- chalcopyrite cadmium silicon diarsenide (I-42d): DFT-HSE06 calculated largest energy gap near the Fermi level 1.429 eV, calculated E_LUMO − E_HOMO 1.429 eV [lab value: band gap = 1.55 eV (chalcopyrite, at Γ)]
- Nb4Ta2As3P3 (Cm), neutral phosphorus antisite on the arsenic site (next to 2 Nb and 4 Ta), 36-atom supercell: DFT-PBEsol density of states N(E) averaged over approximately EF ± 0.4 eV 0.248 states/eV per atom
- GaIn3Sb4 (P-4m2), neutral indium vacancy defect (site 1 of 2), 32-atom supercell: DFT (LDA) calculated E_LUMO − E_HOMO 0.000 eV
- AuCsI4O12 (C2), oxygen-site nitrogen (site 3 of 6), doped with 8.33% nitrogen: MN15-L net spin magnetic moment per cell 1 μ_B, largest single-site spin moment (m_max) 0.640 μ_B
- (100) In4Au3Sb2 surface (Immm), t_film = 9.3 Å: DFT-r2SCAN average distance from each atom to its closest neighbor 2.831 angstrom, film thickness measured between the outermost atomic centers 8.037 angstrom, minimum nearest-neighbour distance 2.757 angstrom
- Ca2Al2O5 (Ima2), Ag substituting for Ca, 1 in 8: DFT-PBEsol net spin magnetic moment per cell 1 μ_B, largest single-site spin moment (m_max) 0.372 μ_B
- Tl2Se5, slab cut parallel to the (010) plane, ~12 Å thick, outermost Se replaced by Te: HISS+SOC calculated band gap Eg 0.82 eV
- LaPt4Zn6 (P-6m2), Au substituting for Zn (11-fold site), 1 in 18: DFT-HSE06 (remark: doubtful: it includes the strain energy of another functional's geometry) substitutional energy 0.77 eV
- (11-20) Ba4SSe3 surface (R-3m), t_film = 4.6 Å: SOGGA ionisation energy 4.21 eV
- AlIn3P2Sb2 (Cmm2): DFT-PBEsol average volume per atom 28.3 Å³/atom
- Ru3Ni (P-6m2): DFT-PBEsol formation energy per atom 0.07 eV/atom
- (100) Sn2La2Sr surface (P4/mbm), t_film = 13.5 Å: DFT-HSE06 (remark: doubtful: it includes the strain energy of another functional's geometry) surface energy σ 1.06 J m-2